DFT results

HSE06+D3 gives orthorhombic Hf2Sn2Se5S (space group Pmn21, No. 31) a calculated band gap of 1.23 eV.

r2SCAN gives Fe4BP (space group P-6) a formation energy of -0.27 eV/atom.